Hf on the Al site paired with S on the N site (Hf<sub>Al</sub>–S<sub>N</sub>) in aluminum nitride (AlN) (charge 0, spin 1, about C3v symmetry, nucleus: Al with 4 N at 1.89 to 1.93 Å, 4.39 Å from the atom with the most spin) was studied in DD-PBE0 on HSE06 geometries (remark: the isotropic part lacks core polarization), where its ²⁷Al isotropic hyperfine coupling constant equals -2.05 MHz and its axial part b of the aluminum-27 hyperfine interaction (A∥ = A<sub>iso</sub> + 2b) equals -0.12 MHz.
Ca on Al's site next to Y on Al's site in α-Al2O3 [R-3c] (charge 0, spin 1/2, about C1 symmetry, nucleus: Al with 6 O at 1.85 to 1.98 Å, 1.87 Å from the atom with the most spin) was studied in DD-PBE0 on HSE06 geometries (remark: the isotropic part lacks core polarization), where its ²⁷Al isotropic hyperfine coupling constant equals -17.0 MHz and its axial part b of the aluminum-27 hyperfine interaction (A∥ = A<sub>iso</sub> + 2b) equals 0.87 MHz.